r2SCAN predicts that an AgAu4(110) slab (space group C2/m, No. 12) (d_slab = 10.3 Å) has a surface energy σ of 1.12 J/m^2.